First-principles data

Calculations on Sn2HfGeN4 [Cm] (+2% uniaxial strain along [010]) with GGA-PBEsol yield a total energy per atom referenced to zero strain of 3.127 meV/atom and a uniaxial normal stress (compression negative) of 3.277 GPa. Calculations on RbLiZnF<sub>6</sub> [P312, trigonal] (uniaxial strain ∥ [0001]: -0.75%) with BEEF-vdW yield a total energy per atom referenced to zero strain of 0.162 meV/atom and a uniaxial normal stress (compression negative) of -0.159 GPa. With PET-OMat-S (machine-learned potential), we obtain for CSi<sub>3</sub> [P-6m2, hexagonal] ((0001) biaxial strain, ε<sub>∥</sub> = +2.25%, ε<sub>⊥</sub> = 0) a total energy per atom referenced to zero strain of 8.611 meV/atom and a ⟨σ<sub>∥</sub>⟩ (tension positive) of 4.071 GPa. With GFN1-xTB (tight binding), we obtain for Al<sub>5</sub>As<sub>4</sub>Sb [I-4m2, tetragonal] (+1% [001] uniaxial strain, lateral dimensions fixed) a total energy per atom referenced to zero strain of 0.625 meV/atom and a uniaxial normal stress (compression negative) of 0.887 GPa. With rigid-ion Morse (force field), we obtain for rhombohedral BaTiO3 [R3m] (+1.5% uniaxial strain along [11-20], other dimensions held) (remark: doubtful) a total energy per atom referenced to zero strain of 2.653 meV/atom and a uniaxial normal stress (compression negative) of 4.377 GPa. With optPBE-vdW, we obtain for chalcopyrite-type zinc tin antimonide (+2.4% isotropic strain within the (001) plane) a total energy per atom referenced to zero strain of 6.254 meV/atom and a ⟨σ<sub>∥</sub>⟩ (tension positive) of 1.281 GPa. Calculations on ilmenite-type lithium metaniobate ((11-20) biaxial strain, ε<sub>∥</sub> = +2%, ε<sub>⊥</sub> = 0) with optB88-vdW yield a total energy per atom referenced to zero strain of 5.000 meV/atom and a ⟨σ<sub>∥</sub>⟩ (tension positive) of 3.359 GPa. With GGA-PBEsol, we obtain for magnesium metasilicate post-perovskite [Cmcm, orthorhombic] (uniaxial strain ∥ [010]: -2%) a total energy per atom referenced to zero strain of 4.215 meV/atom and a uniaxial normal stress (compression negative) of -7.827 GPa. With SevenNet-0 (machine-learned potential), we obtain for Mg<sub>2</sub>Zn<sub>2</sub>SSe<sub>3</sub> [P3m1, trigonal] (uniaxial strain ∥ [11-20]: -2%) a total energy per atom referenced to zero strain of 1.690 meV/atom and a uniaxial normal stress (compression negative) of -1.114 GPa. Calculations on ScInGaN<sub>3</sub> [P3m1, trigonal] (uniaxial strain ∥ [0001]: +1.5%) with MACE-MPA-0 (machine-learned potential) yield a total energy per atom referenced to zero strain of 2.537 meV/atom and a uniaxial normal stress (compression negative) of 4.795 GPa. With LDA, we obtain for B1 zinc monoxide (uniaxial strain ∥ [001]: -1%) a total energy per atom referenced to zero strain of 0.474 meV/atom and a uniaxial normal stress (compression negative) of -1.639 GPa. With GGA-PBEsol, we obtain for Rb2AgRhH6 [P-3m1] (-4.5% biaxial strain in the (0001) plane) a total energy per atom referenced to zero strain of 10.27 meV/atom and a ⟨σ<sub>∥</sub>⟩ (tension positive) of -2.537 GPa.